DFT results

rev-vdW-DF2 run on bilayer of α-In2Se3-type Al2Te3 (fourfold side down) midway between AbBcA BcCaB and AbBcA CaAbC stacking, anion positions in capital letters, lowest atomic plane first (remark: not checked against measurements; rough, as the gap is nearly or fully closed; sensitive to the choice of valence shells) finished: energy relative to AbBcA BcCaB stacking = 25.54 meV per unit cell, spacing of the atomic planes bounding the van der Waals gap = 3.572 Å